First-principles data

Within r²SCAN+rVV10 shifted to the HSE06 gap, monoclinic La2Na3NpTe6 (space group #12) is found to have a static refractive index n(0) of 2.58, an optical dielectric constant of 6.65, an index of refraction n for 589 nm light of 3.04, a Δn (long-wavelength limit) of 0.198, a birefringence value (Δn) at λ = 589 nm of 0.492 and an E_onset (direct absorption, α = 1/μm) of 2.06 eV.
Experimentally, Mg2SiO4 (Imma) has a refractive index of 1.702 (β, polycrystal, at 589 nm, mean index, very fine-grained pseudo-isotropic sample). Experimentally, Mg2SiO4 (forsterite, Pnma) has a size of the birefringence of 0.035 (at 589 nm, gamma minus alpha). Within r²SCAN shifted to the HSE06 gap, wadsleyite (magnesium orthosilicate) (space group #74) is found to have a static refractive index n(0) of 1.66, an optical dielectric constant of 2.75, an index of refraction n for 589 nm light of 1.67, a Δn (long-wavelength limit) of 0.009, a birefringence value (Δn) at λ = 589 nm of 0.010 and a νd of 80.
orthorhombic Li2RbSe4Ta (space group #40) was studied in r²SCAN+rVV10 shifted to the HSE06 gap, where its static refractive index n(0) equals 2.14, its optical dielectric constant equals 4.59, its index of refraction n for 589 nm light equals 2.28, its Δn (long-wavelength limit) equals 0.023, its birefringence value (Δn) at λ = 589 nm equals 0.033 and its νd equals 10.
monoclinic AlB2MnO8Pb2 (space group #14) was studied in r²SCAN+U shifted to the HSE06 gap, where its static refractive index n(0) equals 1.99, its optical dielectric constant equals 3.97, its index of refraction n for 589 nm light equals 2.04, its Δn (long-wavelength limit) equals 0.139, its birefringence value (Δn) at λ = 589 nm equals 0.155 and its νd equals 24.